orthorhombic CoPt2Ni [Cmmm, #65], -1% equibiaxial strain in (010) | DFT-PBEsol | average DOS within approximately ±0.2 eV of the Fermi level 1.201 states/eV per atom | mean Fermi velocity ⟨vF⟩ 3.137 10⁵ m/s | spin polarization ratio near the Fermi energy -61.27 % | maximum atom-resolved spin moment 1.949 μ_B | E_strain 3.415 meV atom⁻¹ | average in-plane stress (tensile positive) -3.795 GPa
rhombohedral AlBAsSb [R3m, #160] | DFT (LDA) | average DOS within approximately ±0.2 eV of the Fermi level 0.174 states/eV per atom | mean Fermi velocity ⟨vF⟩ 3.861 10⁵ m/s